Calculated properties

Al2 O1 Sc6 (space group Fm-3m, No. 225), (110) surface plane | r2SCAN+rVV10 | workfunction 2.83 eV